Simulation summary

Compound	Space group	Functional	Result
C₁₀H₇Br₃N₂O	No. 2	r²SCAN+rVV10	mean Bader charge (C) 0.20 e; mean Bader charge (H) 0.12 e; mean Bader charge (O) -0.55 e; mean Bader charge (N) -0.92 e; mean Bader charge (Br) -0.13 e
SnMnBaF₆	No. 143	r²SCAN+U	formation energy -3.2 eV/atom
AuZr₄C₂P	No. 187	r2SCAN meta-GGA	permittivity at 633 nm (ε1) 3.6; permittivity at 633 nm (ε2) 6.6
Cu₂RhCoSc₄	No. 166	r2SCAN meta-GGA	permittivity at 633 nm (ε1) -3.1; permittivity at 633 nm (ε2) 13